interstitial Cl in amorphous InGaZnO4 of low density (5.24 g/cm³) (mean over sites) was studied in HSE06 (relaxed in HSE06) + transition-state theory with r²SCAN prefactors (remark: a learned potential made the glass; not checked against measurements; a lower hop is often missed; one hop doesn't show how mobile it is; leaves out hops that are too fast for the theory, which lowers the mean), where its log10 of the lowest-barrier hop rate per second, charge -1, Cl moving to another site, at 100 °C equals 3.0, its log10 of the lowest-barrier hop rate per second, charge -1, Cl moving to another site, at 250 °C equals 5.8 and its log10 of the lowest-barrier hop rate per second, charge -1, Cl moving to another site, at 400 °C equals 7.3.